Task: estimate the transition-state theory on HSE06-D3(BJ)//r²SCAN+rVV10 result for Si(NCO)4 adsorbed on amorphous SiO2 with 4.1 OH per nm² (1.45 nm² cell, gas at 10 Pa) (remark: not checked against measurements; one patch of a glass that a learned potential made; the reference surface relaxed to a lower form; the slab has a lower form).
Answer: base-10 logarithm of the equilibrium fractional coverage of the intact adsorbate at 250 °C, without reactions -5.2

Q: What does HSE06 ΔSCF on r²SCAN geometries give for Ag at the Ga position (Ag<sub>Ga</sub>) in InGaZnO<sub>4</sub> (IGZO) (No. 10) (Ga and Zn ordered in rows, charge -2, atom: Ga with 5 O at 1.87 to 1.99 Å, 3.2 Å from the defect) (remark: such values missed their lab check, which had only other elements)?
A: The Ga 2p core-level shift relative to the perfect crystal is -1.11 eV.